Formula; Symmetry; System; Method; Remark; Result
monoclinic Cu2MgSiSeS3; Cm; -; HSE06; -; computed minimum vertical gap between the valence and conduction bands 2.69 eV
Bi6MgO12; R-3; (21-31) surface; r2SCAN; perhaps lowered by a distortion; surface energy per unit area 0.2 J/m^2
Rb2In2As2O; C2/m; -; r²SCAN+rVV10; -; bulk modulus 32 GPa
hexagonal Nb2Mn3Ir(0001); P63/mmc; -; r2SCAN; -; surface energy per unit area 2.5 J/m^2
orthorhombic MgVO3; Cmcm; temperature: 300; HSE06; -; "four-phonon scattering fraction for heat-carrying phonons at 300 K (BTE, HSE06) 19.8 %; Λ at κ_cum/κ_L = 0.5 (HSE06 phonon BTE, 300 K) 80.3 nm"
triclinic Gd3CuO6; P-1; -; r2SCAN; -; net magnetic moment μ 0.0 Bohr magnetons per atom
tetragonal DyIr2Si2; I4/mmm; -; r2SCAN; -; "lowest principal value of ρ_e-ph at 300 K from the r2SCAN functional 11.71 micro-ohm cm; r2SCAN electrical resistivity anisotropy ratio (max/min) 2.22; phonon contribution to the resistivity at 77 K (Ziman formula, r2SCAN meta-GGA) 2.85 micro-ohm cm; r2SCAN phonon-limited TCR at 300 K 0.380 % per K; Drude relaxation time at 300 K (r2SCAN) 13.0 fs; Drude plasma frequency calculated with r2SCAN 4.52 eV"
Sr2GdBiO6; P21/c; -; r2SCAN; the magnetic order is undecided; "maximum local magnetic moment 6.84 Bohr magnetons; magnetization 0.00 T; ferromagnetic stabilization energy relative to the lowest competing magnetic order 0.0 meV per magnetic atom"